{"compound": "alpha-quartz SiO2", "space_group": "P3221", "system": "Zr on Si's site next to interstitial Na, charge 0, spin 1/2, about C1 symmetry", "method": "r2SCAN on HSE06 geometries", "remark": "this charge is never the stable one", "net spin on all the Na atoms [electrons]": 0.01, "net spin on all the O atoms [electrons]": 0.31, "net spin on all the Si atoms [electrons]": 0.03, "net spin on all the Zr atoms [electrons]": 0.65}